Within GGA-PBEsol, the band of the Si-O stretch of OH bonded to Si (mixed with the bend of OH bonded to Si; motion of the slab's own bonds; the higher in wavenumber of 2 such; one mode per cell) at the reacting site after the step O-H* + SiH3(NiPr2) → O-SiH3* + HNiPr2 on a-SiO$_{2}$ surface at a coverage of 4.1 OH/nm² (1.5 nm² cell) (remark: such values missed their lab check in r2SCAN+rVV10; one small patch, and a learned potential made the glass; the product may have lower forms) is found to have a band position (harmonic approximation) of 1058 cm^-1. gaseous NiBr(NH2) (name: amidobromonickel) was studied in ωB97M-V without VV10//ωB97X-D3(BJ), where its dipole moment μ equals 3.65 D. An O atom (bonded to 1 Ga and 2 Zn; 3.11 Å from the defect) at an O vacancy holding one H (charge +1; as H on metal; the missing O was bonded to 1 In, 2 Ga and 1 Zn; nearest metals Ga at 2.0 Å, Ga at 2.0 Å, Zn at 2.1 Å, In at 2.4 Å and Zn at 3.7 Å) in low-density a-InGaZnO$_{4}$ (ρ = 5.24 g/cm³) was studied in LAK on r²SCAN geometries (remark: such values missed their lab check; a learned potential made the glass; the structure isn't a minimum in HSE06), where its NQCC C_Q for ¹⁷O equals 3.99 MHz. An O atom (bonded to 3 In and 1 Zn; 3.02 Å from the defect) at interstitial H (charge +1; as a hydroxyl; nearest metals Zn at 2.4 Å, Zn at 2.5 Å, In at 2.6 Å, In at 2.7 Å and In at 2.9 Å) in a-InZnO (In:Zn = 2:1) was studied in LAK on r²SCAN geometries (remark: such values missed their lab check; a learned potential made the glass), where its NQCC C_Q for ¹⁷O equals -2.70 MHz. A surface Al atom (bonded to 6 Ni and 4 Al, and to N of the adsorbate; 0.1 Å above the adsorbate-free surface's top heavy atom) beside intact adsorbed NH2 on pristine NiAl (110) facet (coverage 1.08 per nm²) was studied in r²SCAN+rVV10, where its minimum bond distance r$_{min}$(Al–Ni) equals 2.44 angstrom, its d$_{max}$(Al–Ni) equals 2.65 angstrom, its Al-Al bond length (min) equals 2.85 angstrom, its upper end of the Al–Al bond-length range equals 3.01 angstrom and its r(Al_surf–N_ads) equals 1.91 angstrom. Within r²SCAN, one N atom replacing one O atom in amorphous In-Ga oxide (In:Ga atomic ratio 1:2) (at an O site originally bonded to Ga at 1.90 Å, Ga at 1.90 Å, Ga at 1.97 Å, In at 2.54 Å) (remark: a learned potential made the glass; not checked against measurements, and a related check on crystals missed; one site in one model) is found to have a (+/-) thermodynamic transition level above the valence band edge of 0.68 eV. a single Cu adatom at a close-packed step of Ir(100) was studied in r²SCAN+rVV10 (remark: this method missed its lab check on metal adatoms), where its E$_{ads}$(step foot) relative to the gas-phase atom (negative = exothermic) equals -4.686 eV. Butanethiol adsorbed on Co(0001), with a full layer of H in fcc hollows (0.84 nm² cell) was studied in RPBE//r²SCAN+rVV10 (remark: not checked against measurements), where its energy of molecular adsorption, with negative values meaning bound equals 0.31 eV. Co at the Σ5 (310)[001] symmetric tilt grain boundary in fcc Rh (one solute atom per 0.91 nm²) was studied in r²SCAN (remark: only its sign was checked against measurements), where its change in ideal work of separation per segregant atom, Rice-Wang thermodynamic model, segregant at its most favourable site on either fracture surface (negative if embrittling) equals -0.27 eV and its solute-induced change in work of separation, with the solute at its most stable site on either fracture surface equals -0.05 J/m^2. Within RPBE//rev-vdW-DF2, adsorbed MoO$_{2}$Cl on Mo(321) (remark: the same calculation in rev-vdW-DF2 missed its lab check on binding energies) is found to have a ΔG$_{ads}$ (harmonic approximation, 200 °C, 10 Pa) of -3.37 eV, a ΔG$_{ads}$ (harmonic approximation, 300 °C, 10 Pa) of -3.07 eV and a ΔG$_{ads}$ (harmonic approximation, 400 °C, 10 Pa) of -2.77 eV. Within r²SCAN+rVV10 on rev-vdW-DF2 geometries, an ordered monolayer of the carboxylic acid C7H6O2 (R-COOH → RCOO* + ½ H2, R = phenyl) on bare W(110) (3.54 molecules per nm², 1 per cell) (remark: not checked against measurements) is found to have a work function of the bare surface of 5.02 eV. A surface O atom (bonded to H and 2 Al, and to Zr of the adsorbate; donating 2 H bonds to O; level with the adsorbate-free surface's top heavy atom; one of 2 alike) beside the adsorbed product of the step O-H* + ZrCl4 → O-ZrCl3* + HCl on hydroxylated (0001) surface of α-Al$_{2}$O$_{3}$ with a bridging OH density of 15.3 nm⁻² (coverage 0.73 per nm²) was studied in r²SCAN on r²SCAN+rVV10 geometries (remark: the product may have lower forms), where its Q$_{Bader}$ of O (ground state) equals -1.50 e, its O Bader charge (core-hole state, incl. hole charge) equals -0.96 e and its initial-state O 1s CLS range over like atoms (max − min) equals 0.35 eV. Within scalar-relativistic Hartree-Fock, a pair of neutral Cd and Sn atoms in vacuum (lowest electronic state found, classical scattering by the repulsive part of the potential, by centre-of-mass energy) (remark: not checked against measurements) is found to have a transport cross section at 100 eV of 5.50 Å², a transport cross section at 300 eV of 3.60 Å², a transport cross section at 1000 eV of 2.00 Å² and a transport cross section at 3000 eV of 1.09 Å². Within r²SCAN with spin–orbit coupling, ZrIrSi [Pnma] (r2SCAN structure, axes b < a < c) is found to have a ballistic conductance per unit area across the (111) plane of 0.387 ×10¹⁵ S/m². Si$_{3}$Ge:Sn (P-4m2, [Sn] = 2.5×10²⁰ cm⁻³, 2.08% of Ge sites) (ordered alloy, periodic array of neutral dopants, at the undoped r2SCAN lattice, no spin-orbit coupling) was studied in LAK on r²SCAN geometries (remark: not checked against measurements), where its energy of the conduction valley at 0.33 of the way from Γ to Z relative to the band edge (undoped host) equals 0.156 eV and its change on doping in the energy of the conduction valley at 0.33 of the way from Γ to Z relative to the band edge equals 0.000 eV. Within DD-RSH-CAM, interstitial Mo in wurtzite CdSe [P63mc] (remark: a lower state may be missing; a further charge may be stable; this method missed its lab check) is found to have a highest thermodynamically stable charge state of 3 e and a lowest stable charge state of 0.00 e. the gas-phase dissociative ionization e⁻ + Si(OMe)3(StBu) → Si(OMe)2(StBu)⁺ + OCH3 + 2 e⁻ was studied in ωB97M-V//ωB97X-D3(BJ) (remark: not checked against measurements), where its thermodynamic threshold (T = 0 K) equals 10.86 eV. Within LAK on r²SCAN geometries, a Ga atom (bonded to 4 O; 2.41 Å from the defect) at interstitial H (charge +1; as a hydroxyl; nearest metals Ga at 2.4 Å, In at 2.5 Å, Zn at 2.6 Å, In at 2.6 Å and Zn at 3.0 Å) in amorphous In-Ga-Zn-O (In:Ga:Zn = 2:1:1) (remark: such values missed their lab check; a learned potential made the glass) is found to have a ⁷¹Ga C_Q of 10.8 MHz. A Zn atom (bonded to 4 O; 3.44 Å from the defect) at interstitial H (charge +1; as a hydroxyl; nearest metals Zn at 2.5 Å, Zn at 2.7 Å, Zn at 2.8 Å, Ga at 2.8 Å and Ga at 3.1 Å) in amorphous Ga-Zn oxide (Ga:Zn = 1:2) was studied in LAK on r²SCAN geometries (remark: such values missed their lab check; a learned potential made the glass; includes a lasting rearrangement of the glass), where its nuclear quadrupole coupling constant C_Q of ⁶⁷Zn equals 34.1 MHz. Within ωB97X-D3(BJ), the gas-phase abstraction Cu(iPr-amd) + H → Cu(CH3CH(CH2)NC(CH3)NCH(CH3)CH3) + H2 (iPr-amd: N,N'-diisopropylacetamidinate) is found to have a ΔS‡ (298 K, 1 bar, doublet path, vs. separated reactants) of -109.5 J/(mol K) and a change in zero-point energy on going from the free reactants to the doublet transition state of -0.8 kJ/mol. Within GGA-PBEsol, a single Ru adatom at a B step (with a triangular microfacet), with Ti in every third site of its edge, of Ru(0001) (remark: the same calculation in r2SCAN+rVV10 missed its lab check on metal adatoms; the adatom is metastable, as it's lower once it enters or rearranges the surface; functionals disagree on its spin; the added element's arrangement is assumed) is found to have an E$_{ads}$(step foot) relative to the gas-phase atom (negative = exothermic) of -6.892 eV. the gas-phase reaction [TaBr5]2 → 2 TaBr5 was studied in a collision-limit estimate on r²SCAN-D4//PBE0-D3(BJ) (remark: not checked against measurements; at the collision or kT/h limit), where its log10 of an upper bound on the high-pressure rate constant in s⁻¹ at 200 °C equals 13.0 and its log10 of an upper bound on the high-pressure rate constant in s⁻¹ at 300 °C equals 13.1. Within HSE06 on r²SCAN geometries, an O atom (bonded to 3 In and 1 Zn; 2.88 Å from the defect) at interstitial H (charge +1; as a hydroxyl; nearest metals In at 2.5 Å, In at 2.6 Å, In at 2.7 Å, In at 2.7 Å and In at 3.0 Å) in amorphous In-Ga-Zn-O (In:Ga:Zn = 5:1:3) (remark: such values missed their lab check; a learned potential made the glass) is found to have a NQCC C_Q for ¹⁷O of -2.72 MHz. gaseous BCl2(PH3)⁺ (singlet, cation of: dichloro(phosphine)boron) was studied in ωB97X-D3(BJ), where its B partial atomic charge (Hirshfeld) equals 0.17 e, its Hirshfeld net atomic charge on each chlorine equals 0.07 e and its Hirshfeld charge of the phosphine ligand equals 0.68 e.